Calculated properties

[r²SCAN with HSE06 band edges] tetragonal strontium molybdate(VI), V_Sr (remark: further charges may be stable): (2+/+) level relative to the valence band maximum = 0.48 eV, (2+/+) level's depth below the conduction band minimum = 4.77 eV, (+/0) level relative to the valence band maximum = 0.89 eV